* Al₃GaN₂P₂ [Pm]: SCAN (remark: doubtful: it includes the strain energy of another functional's geometry) excess enthalpy over a mechanical mixture of Pmn21 Ga₂NP and Pmn21 Al₂NP 35.61 meV/atom
* AlGaNP [Pmn21]: HSEsol (remark: doubtful: it includes the strain energy of another functional's geometry) excess enthalpy over a mechanical mixture of Pmn21 Ga₂NP and Pmn21 Al₂NP 67.41 meV/atom
* AlGa₃N₂P₂ [Pm]: SCAN (remark: doubtful: it includes the strain energy of another functional's geometry) excess enthalpy over a mechanical mixture of Pmn21 Ga₂NP and Pmn21 Al₂NP -33.27 meV/atom